With r²SCAN+rVV10, we obtain for Rb5AgI4 in I4/mmm a crystallographic density D_x of 3.59 g/cm^3, an E_compound − E_competing phases of 61 meV per atom and an E_coh of 2.62 eV/atom.
With AMSET without the carriers' screening of phonons (r²SCAN's bands fitted to HSE06's, with spin-orbit coupling), we obtain for Si-I (temperature: 600, bands: hse06, carriers: holes, doping: 19) a POP share of the total hole scattering rate at 600 K (pure crystal) of 0.00 %, a hole POP scattering rate at 600 K (undoped crystal) of 0 per ps and a p-type Seebeck coefficient S (10¹⁹ cm⁻³, 600 K, AMSET) of 444 μV K⁻¹.
With r²SCAN, we obtain for Mo2Be in I4/mcm a crystallographic density D_x of 8.57 g/cm^3, an E_compound − E_competing phases of 76 meV per atom, an E_coh of 5.11 eV/atom and a DOS at the Fermi level of 0.42 per eV per atom.
Calculations on La2Rh6B in Fm-3m with r²SCAN yield a magnetic moment per atom of 0.0 μB per atom.